Simulation summary

According to HSE06-D3(BJ) on r2SCAN+rVV10 geometries, a heterobilayer with ZrS2 on top of polar CuGaP2Se6 (√3×√3 on 1×1 cells, rotated by 30°, the polar layer strained to fit, as the polar layer's dipole switches from away from ZrS2 to toward it) (remark: not checked against measurements; probably too large, from the D3 term) has an energy change ΔE of -2.88 meV/Å².